First-principles data

Within PBE, the thulium platinum boride TmPt2B in No. 180 is found to have an elastic shear modulus of 52.6 GPa and an elastic modulus (E) of 143 GPa.
the molybdenum boride Mo3B in No. 63 was studied in r2SCAN, where its elastic shear modulus equals 118 GPa and its elastic modulus (E) equals 311 GPa.
RhAuSn2 in P-3m1 was studied in r2SCAN, where its elastic shear modulus equals 37 GPa and its elastic modulus (E) equals 102 GPa.
Th7Os3 in P63mc was studied in r2SCAN, where its elastic shear modulus equals 27 GPa and its elastic modulus (E) equals 72 GPa.
the rubidium fluoride RbF3 in No. 166 was studied in r2SCAN+rVV10, where its elastic shear modulus equals 13 GPa and its elastic modulus (E) equals 35 GPa.
Sc2Pt2Pb in P4/mbm was studied in r2SCAN, where its elastic shear modulus equals 42 GPa and its elastic modulus (E) equals 113 GPa.
the tantalum cobalt boride TaCoB2 in No. 62 was studied in r2SCAN, where its elastic shear modulus equals 194 GPa and its elastic modulus (E) equals 482 GPa.
the lanthanum gold gallium germanide LaAu2GaGe in No. 107 was studied in r2SCAN, where its elastic shear modulus equals 38 GPa and its elastic modulus (E) equals 101 GPa.
UCoNi intermetallic in No. 74 was studied in r2SCAN, where its elastic shear modulus equals 67 GPa and its elastic modulus (E) equals 179 GPa.
Mg2As2O7 in Cm was studied in r2SCAN+rVV10, where its elastic shear modulus equals 52 GPa and its elastic modulus (E) equals 130 GPa.
Within r2SCAN+rVV10, stannite SnZnAg2S4 is found to have an elastic shear modulus of 17 GPa and an elastic modulus (E) of 46 GPa.
the barium gold arsenide BaAu7As in No. 59 was studied in r2SCAN, where its elastic shear modulus equals 18 GPa and its elastic modulus (E) equals 52 GPa.